Calculated properties

compound & space group & system & functional & result \\
\hline
Ir$_6$MoMn & P-6m2 & superlattice, 1/1 stacking & PET-OMat-S (machine-learned potential) & θ$_D$ from elastic constants 377.8 K \\
Ta$_2$Te$_2$Se$_3$S$_3$ & C2 & superlattice, 2/2 stacking & HSE06 hybrid DFT & enthalpy of formation -0.50 eV/atom \\
NiPtFe & P-6m2 & - & v2-sregTM & net magnetic moment μ 1.29 μB per atom \\
boron monoselenide & - & 2D sheet & HSE06+D3 & E$_{vac}$ − E$_{VBM}$ 6.16 eV \\